{"formula": "monoclinic Br2 N1 Sb1 Sr4", "sg": "No. 11", "xc": "hybrid DFT (HSE06)", "density [g cm⁻³]": 4.218, "mean nearest-neighbour distance [Å]": 2.884, "a-axis length [Å]": 9.029, "cell parameter along the b axis [Å]": 4.342, "lattice parameter c [Å]": 12.98, "interaxial angle β in the conventional cell [°]": 92.28}
{"formula": "TiZrO4", "sg": "C2/m", "case": "+3% uniaxial strain along [001]", "xc": "v2-sregTM", "orientationally averaged effective hole mass (harmonic average) [m_0]": 2.283}
{"formula": "Lu2Pt5Si2", "sg": "P4/mmm", "xc": "DFT (PBEsol)", "E_form [eV/atom]": -1.11}
{"formula": "hexagonal Ba1 H1 I1 Te1", "sg": "No. 186", "xc": "SevenNet-0 (machine-learned potential)", "compression modulus [GPa]": 11}
{"formula": "tetragonal Cs1 H4 Pt1 Rb1", "sg": "No. 119", "case": "uniaxial strain ε = -1% along [100]", "xc": "PET-OMAD-S (machine-learned potential)", "energy difference ΔE with respect to the unstrained lattice [meV per atom]": 0.076, "uniaxial tensile stress (negative in compression) [GPa]": -0.119}
{"formula": "AuInS2", "sg": "P42/m", "xc": "DFT (LDA)", "remark": "doubtful: it relaxed to a cell whose proportions differ from the given one's by over 8%", "single-crystal elastic constant C13 [GPa]": 7.80, "single-crystal elastic constant C33 [GPa]": 66.18, "single-crystal elastic constant C44 [GPa]": 1.68, "isotropic Poisson ratio (VRH)": 0.362, "longitudinal sound velocity v_l (polycrystalline) [km s⁻¹]": 2.123, "transverse sound velocity v_t of the polycrystalline aggregate [km s⁻¹]": 0.987}
{"formula": "tetragonal Al2 Ni1 Ru2", "sg": "No. 107", "case": "uniaxial strain ε = +1.2% along [001]", "xc": "PET-OMat-S (machine-learned potential)", "energy difference ΔE with respect to the unstrained lattice [meV per atom]": 0.682, "uniaxial tensile stress (negative in compression) [GPa]": 1.440}
{"formula": "rhombohedral Au2 Cu3", "sg": "No. 166", "xc": "DFT (r2SCAN)", "electronic density of states near the Fermi level (within about 0.2 eV) [states/eV per atom]": 0.286}
{"formula": "trirutile-type Li2TiF6", "case": "(100) biaxial strain, ε = +0.8%", "xc": "DFT (PBEsol)", "orientationally averaged effective hole mass (harmonic average) [m_0]": 3.659, "energy difference ΔE with respect to the unstrained lattice [meV per atom]": 0.056, "⟨σ_∥⟩ (tension positive) [GPa]": 0.707}
{"formula": "monoclinic Br5 K2 Na3", "sg": "No. 12", "xc": "DFT (r2SCAN)", "E_form [eV/atom]": -1.95}
{"formula": "rhombohedral S6 Sc2 Ta3", "sg": "No. 155", "xc": "DFT (PBEsol)", "cell volume per atom [A^3/atom]": 17.0}
{"formula": "rhombohedral S2 Sc1 Sr1", "sg": "No. 166", "xc": "DFT (PBEsol)", "electronic density of states near the Fermi level (within about 0.4 eV) [states/eV per atom]": 0.409}